Simulation summary

| compound | space group | case | theory | unpaired electrons (charge +2) | unpaired electrons (charge +1) | unpaired electrons (charge 0) |
|---|---|---|---|---|---|---|
| CuSi2P3 | Cc, No. 9 | vanadium atom occupying a copper lattice site | r²SCAN with HSE06 band edges | 2 | 3 | 4 |